DFT results

We ran r2SCAN ΔSCF on r2SCAN+rVV10 geometries on an N atom (in H3N2; bonded to 2 H and N, and to Ir of the surface) of the adsorbed product of the step N2H4 → NHNH2* + H* (N2H4 dissociates at a bond to H) on bare Ir(111) (coverage 0.98 per nm²) (remark: not checked against measurements; the product may have lower forms) and found that its N 1s core-level shift relative to N bonded to 2 H and one N in gas-phase N2H4 after adding the work function of the adsorbate-free surface is 0.36 eV, its initial-state N 1s CLS vs N bonded to 2 H and N in N2H4(g), with the adsorbate-free surface work function Φ added is 4.10 eV and its final-state contribution to the N 1s core-level shift relative to N bonded to 2 H and N in gas-phase N2H4 after adding the work function of the adsorbate-free surface is -3.74 eV. When Si on Mo's site in Mo [Im-3m] is calculated with LAK + defect scattering theory, the residual resistivity per atomic percent in the dilute limit is 7.14 μΩ cm per at.%. We ran optB88-vdW//rev-vdW-DF2 on H adatom on the Ru(0001) surface with an initial H areal density of 7.9 nm⁻² (periodic surface cell of 1.02 square nanometres) (remark: the same calculation in rev-vdW-DF2 missed its lab check on clean surfaces) and found that its E_form (ref. H2(g)) is -0.53 eV and its change in adsorbate binding energy from the clean surface (positive = weakened, negative = strengthened) is 0.03 eV. We ran PBE0-D3(BJ)//ωB97X-D3(BJ) on the gas-phase ion-pair formation e⁻ + Hf(NMe2)2(OH)2 → Hf(NMe2)2(OH)⁺ + OH⁻ + e⁻ (remark: not checked against measurements) and found that its thermochemical onset at 0 K is 9.52 eV. When C14 ScRu2 is calculated with PBEsol + Boltzmann transport (remark: the same calculation in r2SCAN missed its lab check; the mean free path is too short for Boltzmann transport to be reliable), the electron mean free path in the a direction at 295 K, as the ρλ product over the electron-phonon resistivity is 1.91 nm, the electron mean free path λ along c at 295 K, from the ρλ product and the phonon-limited resistivity is 1.62 nm, the current-weighted electron MFP along a at 295 K is 2.34 nm and the electron mean free path along [001], weighted by contribution to the current, at 295 K is 1.81 nm. When the reaction Si (second layer) + Ge (top layer) → Si (top layer) + Ge (second layer) (direct exchange between the top two layers; the two bonded atoms swap places directly, with no adatom or vacancy to help) on Cl-covered Ge(001)-2×1 (2.56 nm² simulation cell) is calculated with transition-state theory on HSE06-D3(BJ)//r2SCAN+rVV10 (remark: not checked against measurements), the log10[k(300 °C)/s⁻¹] is -9.9, the log10[k(400 °C)/s⁻¹] is -6.4 and the log10[k(500 °C)/s⁻¹] is -3.8. When H2O adsorbed on a full inhibitor layer of (dimethylamino)trimethylsilane (bound by SiMe3(NMe2) + H* → SiC3H9* + C2H7N; 2.0 per nm²) on β-Si3N4(0001) slab carrying 6.0 OH and 6.0 NH surface groups per nm² (1.50 nm² periodic slab model) is calculated with ωB97M-V//r2SCAN+rVV10 (remark: r2SCAN+rVV10 missed its lab check on layers' densities and losses; the slab has a lower form), the molecular adsorption energy, E(surface + molecule) − E(surface) − E(molecule) is -0.40 eV. We ran HSE06 on r2SCAN geometries on an In atom (bonded to 5 O at 2.03 to 2.29 Å) in In-Ga-O in the amorphous phase (In:Ga at. ratio 1:2) (sample 1, generated by quenching, no defect introduced) (remark: such values missed their lab check, which had only other elements; a learned potential made the glass) and found that its indium-115 quadrupolar coupling C_Q is 372 MHz. We ran CCSD(T)//ωB97X-D3(BJ) on the abstraction Zn(C2H5)2(g) + H(g) → Zn(C2H4)(C2H5)(g) + H2(g) and found that its molar reaction enthalpy ΔrH at T = 298 K is -45.1 kJ/mol. We ran DFT-PBEsol on In-substituted wurtzite Al0.67Sc0.33N (8.33% cation-site substitution) (zero external stress, random alloy modelled by one Al28Sc16In4N48 SQS) (remark: the same calculation in r2SCAN+rVV10 missed its lab check) and found that its kt^2 is 20.3 %. When CHNH2_ads → CNH2_ads + H_ads on silicon-terminated Mo3Si(110) is calculated with r2SCAN+rVV10//rev-vdW-DF2 (remark: not checked against measurements), the reaction energy with each species adsorbed separately is 0.61 eV. When [Al(H2O)6]^3+ + C3H6NO2^- <=> [Al(C3H7NO2)(OH)(H2O)4]^2+ + H2O (aqueous) (ligand, in any protonation state: L-alaninate) is calculated with r2SCAN-D4/SMD//B3LYP-D4 with 12 explicit outer waters (remark: the same calculation in ωB97M-V/SMD missed its lab check; the method's mean absolute error on like measurements is 1.9 log units), the log10 of the association constant at 25 °C is 6.8.